First-principles data

Q: What does LAK on r²SCAN geometries give for an H atom (neighbours Ga at 1.58 Å (which has 3 O), In at 2.22 Å (5 O); nearest O at 2.78 and 2.81 Å) at an O vacancy holding two H (charge +2; as one H on metal and a hydroxyl; the missing O was bonded to 2 In and 1 Ga; nearest metals Ga at 1.8 Å, In at 2.3 Å, In at 2.9 Å, In at 3.7 Å and Ga at 3.7 Å) in amorphous In-Ga oxide (In:Ga = 1:1) (remark: such values missed their lab check, which had only other elements; a learned potential made the glass)?
A: The ²H quadrupole coupling constant C_Q is 0.079 MHz and the quadrupole asymmetry parameter η is 0.15.

Q: What does r²SCAN give for an H atom (of a hydroxyl; nearest O at 0.985 and 1.70 Å; its O has Ga at 1.89 Å (which has 5 O), Zn at 1.95 Å (4 O)) at interstitial H (charge -1; as a hydroxyl; nearest metals Zn at 2.4 Å, Zn at 2.5 Å, Ga at 2.5 Å, In at 2.8 Å and Ga at 3.0 Å) in amorphous In-Ga-Zn-O (In:Ga:Zn = 2:1:3) (remark: such values missed their lab check, which had only other elements; a learned potential made the glass; metals trap two of the electrons, and in HSE06 such forms are almost never as stable as charge +1; includes a lasting rearrangement of the glass)?
A: The ²H quadrupole coupling constant C_Q is 0.225 MHz and the quadrupole asymmetry parameter η is 0.12.

Q: What does r²SCAN give for an H atom (neighbours Ga at 1.56 Å (which has 3 O), Zn at 1.78 Å (4 O); nearest O at 2.37 and 2.53 Å) at interstitial H (charge -1; as H on metal; nearest metals Ga at 1.6 Å, Zn at 1.8 Å, Ga at 3.1 Å, In at 3.2 Å and Ga at 3.3 Å) in amorphous In-Ga-Zn-O (In:Ga:Zn = 1:3:2) (remark: such values missed their lab check, which had only other elements; a learned potential made the glass; usually not the lowest form at this charge)?
A: The ²H quadrupole coupling constant C_Q is 0.102 MHz and the quadrupole asymmetry parameter η is 0.13.

Q: What does LAK on r²SCAN geometries give for an H atom (neighbours Zn at 1.66 Å (which has 3 O), Zn at 1.71 Å (3 O); nearest O at 2.68 and 2.96 Å) at an O vacancy holding one H (charge +1; as H on metal; the missing O was bonded to 4 Zn; nearest metals Zn at 1.7 Å, Zn at 1.9 Å, Zn at 2.1 Å, Zn at 2.4 Å and Zn at 3.4 Å) in amorphous gallium-zinc oxide (1:2 Ga:Zn) (remark: such values missed their lab check, which had only other elements; a learned potential made the glass)?
A: The ²H quadrupole coupling constant C_Q is 0.053 MHz and the quadrupole asymmetry parameter η is 0.70.